Calculated properties

## Ta2V3Ni [R-3m], manganese substitutional on tantalum (Mn_Ta), substituted fraction x = 1/8
PBEsol results
length of lattice vector a: 4.838 Å
unit cell dimension c: 12.34 Å
mean distance between the dopant and its 16 nearest neighbours: 2.891 Å
volume change per atom: -1.377 %

## Zr3Ir2NiZn2Ga [Cm]
r2SCAN results
length of lattice vector a: 7.113 Å
b-axis lattice constant: 12.41 Å
unit cell dimension c: 3.376 Å

## Bi3AsSe3 [P21/m]
r2SCAN results
length of lattice vector a: 8.538 Å
b-axis lattice constant: 4.216 Å
unit cell dimension c: 12.16 Å

## antiperovskite Ba3SnO [Pm-3m], Te substituting for Sn, 1 in 7
r2SCAN results
length of lattice vector a: 5.456 Å
mean distance between the dopant and its 12 nearest neighbours: 3.915 Å
volume change per atom: -0.717 %